First-principles data

| Formula | Symmetry | Method | Formation energy [eV per atom] | lab value |
|---|---|---|---|---|
| Al₂MoV₅ | P4̄m2, No. 115 | r2SCAN | -0.20 | - |
| Th2Ni17-type Co₁₇Yb₂ | - | r2SCAN | -0.03 | - |
| Pb₂CaO₂Br₂ | C2/m, No. 12 | r2SCAN+rVV10 | -1.80 | - |
| Pt₁₄IrRh | Amm2, No. 38 | r2SCAN | 0.05 | - |
| LiAgPu2Se4 | P2/m | r2SCAN | -1.50 | - |
| BeLiKS₂ | I4̄m2, No. 119 | r2SCAN | -1.33 | - |
| Cs₂SbBr₅ | I4mm, No. 107 | r2SCAN+rVV10 | -1.41 | Cs2SbBr5 (phase not stated): formation enthalpy = -264.5 kcal/mol (298 K) |
| NpMnAgS₄ | Imma, No. 74 | r2SCAN | -1.14 | - |